First-principles data

Crystal	System	Functional	Remark	Result
bare W-terminated WC(0001)	reaction [C6H5N]H* + Hf(NMe2)4 → [C6H5N]Hf(NMe2)3* + HNMe2 (Hf(NMe2)4 = tetrakis(dimethylamido)hafnium) at a full inhibitor layer of aniline (bound by aniline → C6H6N* + ½ H2; 3.4 per nm²), in-plane cell area 0.88 nm²	r2SCAN+rVV10	not checked against measurements; crowded by its periodic images; the layer has a lower form	activation energy E_a referenced to the adsorbed state 0.54 eV
bare TiN(100)	reaction Mo(cht)(CO)3 → Mo(cht)(CO)2* + CO* (Mo(cht)(CO)3 = tricarbonyl(cycloheptatriene)molybdenum) at a full inhibitor layer of pyridine (bound by pyridine → C5H4N* + ½ H2; 4.5 per nm²), 1.78 nm² cell	optB88-vdW//r2SCAN+rVV10	not checked against measurements; from a constrained structure, not a true saddle; its electronic state is in doubt	activation energy E_a referenced to the adsorbed state 6.78 eV
Si(100)(2×1) saturated with one NH2/H pair per dimer (all NH2 on one side of the row)	reaction Si-H* + MoO2Cl2 → Si-(MoO2Cl2·H)*, in-plane cell area 1.18 nm²	HSE06-D3(BJ)//r2SCAN+rVV10	r2SCAN+rVV10 missed its lab check on barriers; an approximate top, which may be no true saddle	activation energy E_a referenced to the adsorbed state 0.99 eV; E_TS relative to the separated reactants -0.36 eV
β-Si3N4(0001) functionalized with Si-H (6.0 nm⁻²) and NH (6.0 nm⁻²)	reaction Si-H* + RuCp2 → Si-Ru(C5H5)* + CpH (RuCp2 = bis(cyclopentadienyl)ruthenium), in-plane cell area 1.50 nm²	optB88-vdW//r2SCAN+rVV10	r2SCAN+rVV10 missed its lab check on barriers; a lower path may exist	activation energy E_a referenced to the adsorbed state 2.48 eV; E_TS relative to the separated reactants 1.75 eV